Simulation summary

1. CaI2 (calcium iodide) (Pnnm): PBE theoretical smallest direct gap 3.413 eV